Within DFT-LDA, ordered Cs₂S₀.₅Se₀.₅ [No. 166] (remark: doubtful: it includes the strain energy of another functional's geometry) is found to have an energy of formation of -1.13 eV/atom.